First-principles data

Formula & Space group & System & Theory & Result \\
\hline
ordered W$_{0.5}$Mo$_{0.5}$S$_{2}$ & - & 2D sheet, +1.5% in-plane uniaxial strain perpendicular to the shortest lattice vector & PBEsol & E$_{strain}$ 2.600 meV atom⁻¹; uniaxial stress (tension positive) 2.024 N/m \\
trigonal ordered Ge$_{0.375}$Si$_{0.625}$ & P3m1 & biaxial ε$_{∥}$ = -1%, (0001) plane & MACE-MPA-0 (machine-learned potential) & E$_{strain}$ 2.611 meV atom⁻¹; average in-plane stress (tensile positive) -1.971 GPa \\